First-principles data

| formula | space group | case | theory | remark | result |
|---|---|---|---|---|---|
| tetragonal ScCrO4(110) | No. 141 | t_film = 7.2 Å | DFT-HSE06 | doubtful: the run may have ended in a false, metastable or unconverged electronic or spin state | work function φ 6.10 eV |
| Ti3RuZn2 | P4/mmm | (110) surface, 10.9 Å film | MACE-MPA-0 (machine-learned potential) | - | surface energy γ 1.81 J m⁻² |
| K6O2Se | P-31m | (11-20) surface, 3.4 Å film | HISS+SOC | doubtful: it includes the strain energy of another functional's geometry | surface energy γ 0.25 J m⁻² |
| AgCu5Zn4 | P4/mmm | (110) surface, 4.2 Å film | r²SCAN+rVV10 | doubtful: the cells may differ in a second way, such as a distortion that only some of them made, so their differences needn't come from the stated change | work function φ 4.53 eV |
| CaCo2P2 | - | (100) film, about 8 Å thick (on the ordered crystal's own axes), with Sr for the outermost Ca | DFT-PBEsol | - | nearest-neighbor distance averaged over all atoms 2.323 angstrom; thickness between the outermost atoms 6.423 angstrom; nearest-neighbour distance from a substitution site to the rest of the slab 3.058 angstrom |
| Sc5TeSe5 | P-1 | neutral Sc-on-Se antisite (site 1 of 3), 33-atom cell, from the pure elements | DFT-PBEsol | - | formation energy 2.65 eV |
| monoclinic Hf3Zr3S2Se10 | No. 8 | - | vdW-DF-cx | doubtful: it includes the strain energy of another functional's geometry | ΔEf -1.48 eV per atom |
| Ni6SiGe | Fm-3m | - | DFT-PBEsol | - | ΔEf -0.44 eV per atom |